monoclinic HfZrO₄ (Pc, No. 7), Sc_{Hf} defect, polar orthorhombic phase, Hf and Zr in alternate (001) planes, charge -1, atom: Zr with 7 O at 2.01 to 2.28 Å, 3.7 Å from the defect
functional: PBEsol ΔSCF on r2SCAN geometries
remark: such values missed their lab check, which had only other elements
Zr 3d core-level shift relative to the perfect crystal: -0.21 eV

low quartz (SiO₂), (Zr_{Si}–S_{O}) defect complex, charge 0, atom: Zr with 3 O at 1.93 to 1.94 Å and 1 S at 2.40 Å, part of the defect
functional: PBEsol ΔSCF on r2SCAN geometries
remark: such values missed their lab check, which had only other elements
Zr 3d core-level shift with respect to Zr_Si in the 0 charge state: -0.31 eV

orthorhombic-phase (100) Hf₀.₅Zr₀.₅O₂ on top of a-SiO₂, Zr atom (bonded to 6 O at 2.01 to 2.53 Å; 2.0 Å from the defect's centre; 3.7 Å into the orthorhombic Hf0.5Zr0.5O2 from the interface) at an O vacancy (charge 0; 3.0 Å into the orthorhombic Hf0.5Zr0.5O2 from the interface) in a stack
functional: r2SCAN ΔSCF on HSE06 geometries
remark: atoms' shifts narrowly missed their lab check; one small model of the interface; the alloy is an ordered stand-in
core-level Zr 3d binding-energy shift (relative to the mean line inside the orthorhombic Hf0.5Zr0.5O2 without the defect): -1.28 eV

a-ZrO₂ on a-Al₂O₃, Zr atom (bonded to 7 O at 2.05 to 2.39 Å; 4.7 Å into the amorphous ZrO2 from the interface) in a stack
functional: PBEsol ΔSCF on HSE06 geometries
remark: atoms' shifts narrowly missed their lab check; one small model of the interface
Zr 3d BE shift (reference: mean peak position inside the amorphous ZrO₂ film): 0.17 eV
Zr 3d binding-energy shift in the initial-state approximation, referenced to the mean line inside the amorphous ZrO₂ layer: 0.17 eV
Zr 3d binding-energy shift due to final-state effects (reference: average line inside the amorphous ZrO₂ film): 0.00 eV

amorphous ZrO2 between TiN(001) electrodes with 5.2 more O per nm², Zr atom (bonded to 6 O at 2.07 to 2.24 Å and 1 N at 2.71 Å; 2.7 Å into the amorphous ZrO2 from the electrode's outer plane) in a stack
functional: r2SCAN ΔSCF
remark: atoms' shifts narrowly missed their lab check; one small model of the interface; the shift's zero is unsure by a few tenths of an eV
Zr 3d core-level shift with respect to the mean binding energy in a-ZrO₂ 3–5.5 Å from the metal: 0.16 eV

monoclinic ZrO₂, (C_{O}–C_{O}) defect complex, charge +2, on the O site with 3 Zr at 2.05 to 2.16 Å, atom: Zr with 5 O at 2.04 to 2.14 Å and 2 C at 2.36 to 2.38 Å, 2.4 Å from the defect
functional: PBEsol ΔSCF on r2SCAN geometries
remark: such values missed their lab check, which had only other elements
Zr 3d core-level shift relative to the perfect crystal: 0.36 eV

ZrO₂ (monoclinic, (001) orientation) on SiO₂ (amorphous), Zr atom (bonded to 7 O at 2.05 to 2.27 Å; 6.3 Å into the monoclinic ZrO2 from the interface) in a stack
functional: r2SCAN ΔSCF on HSE06 geometries
remark: atoms' shifts narrowly missed their lab check; one small model of the interface
shift in the zirconium 3d binding energy from its average in the interior of the monoclinic ZrO₂: 0.06 eV

Si(001)/SiO₂/ZrO₂ stack, Zr atom (bonded to 7 O at 1.96 to 2.41 Å; 0.3 Å into the amorphous SiO2 from the SiO2/ZrO2 interface nearest the channel's lower face) in a stack
functional: HSE06 ΔSCF
remark: atoms' shifts narrowly missed their lab check; one small model of the interface; a final state kept from drawing electrons into an empty level; includes this model's interface dipole
Zr 3d BE shift (reference: mean peak position inside the amorphous ZrO₂ film): 0.12 eV